First-principles data

Calculations on NbMnCoRu (F-43m) with r²SCAN + spin-orbit coupling yield a spin magnetization μ₀M of 1.04 T.

Calculations on La2O2Se (I4/mmm) with r2SCAN yield a La 5d electron count per atom (filled states) of 1.3, a centre of gravity of the occupied La 5d states with respect to the top of the valence band of -2.85 eV, a La 4f electron count per atom (filled states) of 0.2, a centre of gravity of the occupied La 4f states with respect to the top of the valence band of -2.08 eV, an O 2p electron count per atom (filled states) of 4.7 and a centre of gravity of the occupied O 2p states with respect to the top of the valence band of -2.74 eV.